First-principles data

Within r²SCAN+rVV10, the (100) surface of Ru2AlP (Cmcm) (7.7 Å film) (remark: doubtful) is found to have an electronic DOS in a window of about ±0.2 eV centered on the Fermi energy of 0.395 states/eV per atom.

An isolated sheet of CoPtSe₄ (No. 10) (2L) was studied in r²SCAN+rVV10, where its electronic DOS in a window of about ±0.2 eV centered on the Fermi energy equals 0.559 states/eV per atom.

The (001) facet of CoCu₅Y₆ (No. 71) (7.2 Å thick film) was studied in GGA-PBEsol (remark: doubtful), where its electronic DOS in a window of about ±0.2 eV centered on the Fermi energy equals 0.923 states/eV per atom.

The (001) facet of Ga₂GePd₈ (No. 71) (11.4 Å thick film) was studied in HSEsol, where its electronic DOS in a window of about ±0.2 eV centered on the Fermi energy equals 0.296 states/eV per atom.

GaHf₅ (No. 65) was studied in DFT-LDA, where its electronic DOS in a window of about ±0.2 eV centered on the Fermi energy equals 1.061 states/eV per atom.

Within GGA-PBEsol, the (101̄1) facet of C₃Hf₄ (No. 166) (14.1 Å thick film) is found to have an electronic DOS in a window of about ±0.2 eV centered on the Fermi energy of 0.590 states/eV per atom.

BaNiO₅Yb₂ (No. 71) was studied in GGA-PBEsol (remark: 4f moments left out), where its electronic DOS in a window of about ±0.2 eV centered on the Fermi energy equals 0.300 states/eV per atom, its spin polarization P close to the Fermi level equals -67.36 % and its highest spin magnetic moment among all atomic sites equals 0.880 Bohr magnetons.

The (10-11) surface of α-Ti (P63/mmc) (19.8 Å film) was studied in WC, where its electronic DOS in a window of about ±0.2 eV centered on the Fermi energy equals 1.409 states/eV per atom.

Within r2SCAN meta-GGA, a (001)-oriented film of Cu₃Ni (~13 Å slab cut parallel to {10-10} of the hexagonal parent structure, with In occupying the outermost Cu sites) is found to have an electronic DOS in a window of about ±0.2 eV centered on the Fermi energy of 0.462 states/eV per atom.

The (010) facet of ordered Ta₀.₅Nb₀.₅Au (No. 35) (6.3 Å thick film) was studied in r2SCAN meta-GGA, where its electronic DOS in a window of about ±0.2 eV centered on the Fermi energy equals 0.679 states/eV per atom.

Within HSE03, Cu5Sn (Cmmm) is found to have an electronic DOS in a window of about ±0.2 eV centered on the Fermi energy of 0.238 states/eV per atom.

The (112̄0) facet of CoLa₂Si (No. 160) (6.1 Å thick film) was studied in r2SCAN meta-GGA, where its electronic DOS in a window of about ±0.2 eV centered on the Fermi energy equals 0.946 states/eV per atom.

Within r2SCAN meta-GGA, SrCa2Ga2 (P4/mbm) (remark: doubtful) is found to have an electronic DOS in a window of about ±0.2 eV centered on the Fermi energy of 0.553 states/eV per atom.

The (110) surface of Ti2VSn (P4/mmm) (9.3 Å film) was studied in DFT-LDA, where its electronic DOS in a window of about ±0.2 eV centered on the Fermi energy equals 1.379 states/eV per atom.

Within GGA-PBEsol, CCr₃Ga (No. 63) (remark: doubtful) is found to have an electronic DOS in a window of about ±0.2 eV centered on the Fermi energy of 0.940 states/eV per atom.

The (110) surface of NbCo3Al2 (P4/mmm) (7.8 Å film) was studied in r2SCAN meta-GGA, where its electronic DOS in a window of about ±0.2 eV centered on the Fermi energy equals 0.882 states/eV per atom.

Ru3Ir2Co (P-3m1) was studied in r2SCAN meta-GGA, where its electronic DOS in a window of about ±0.2 eV centered on the Fermi energy equals 1.007 states/eV per atom, its spin polarization P close to the Fermi level equals -4.28 % and its highest spin magnetic moment among all atomic sites equals 1.981 Bohr magnetons.

Within GGA-PBEsol, the (110) surface of Co2NiCu2 (I4mm) (3.5 Å film) is found to have an electronic DOS in a window of about ±0.2 eV centered on the Fermi energy of 1.065 states/eV per atom, a spin polarization P close to the Fermi level of -62.34 % and a highest spin magnetic moment among all atomic sites of 1.845 Bohr magnetons.

A (010) film of Ag5Sn (about 9 Å thick ({110} on the underlying cubic axes), with Au for the outermost Ag) was studied in HISS, where its electronic DOS in a window of about ±0.2 eV centered on the Fermi energy equals 0.220 states/eV per atom.

Within GGA-PBEsol, the (110) facet of Heusler AlCu₂Sc (6.5 Å thick film) is found to have an electronic DOS in a window of about ±0.2 eV centered on the Fermi energy of 0.588 states/eV per atom.

Within HSE06 hybrid DFT, a (110)-oriented film of Pd₂Pt₃ (film thickness ~8 Å, {100}-oriented with respect to the parent cubic axes, Cu in place of the outermost Pd) is found to have an electronic DOS in a window of about ±0.2 eV centered on the Fermi energy of 0.826 states/eV per atom.

Within GGA-PBEsol, a (010)-oriented film of Ba₃Cu₂O₅ (around 8 Å in thickness, indices relative to the ordered structure's axes) is found to have an electronic DOS in a window of about ±0.2 eV centered on the Fermi energy of 0.706 states/eV per atom.

The (001) surface of Ca2AgGaN (P21/m) (14.7 Å film) was studied in GGA-PBEsol, where its electronic DOS in a window of about ±0.2 eV centered on the Fermi energy equals 0.375 states/eV per atom.

Within HSE06 hybrid DFT, the (001) facet of Ni₅Si (No. 59) (9.8 Å thick film) (remark: doubtful: the cells may be in different spin or electronic states, so their differences needn't come from the stated change) is found to have an electronic DOS in a window of about ±0.2 eV centered on the Fermi energy of 0.256 states/eV per atom, a spin polarization P close to the Fermi level of -7.91 % and a highest spin magnetic moment among all atomic sites of 0.875 Bohr magnetons.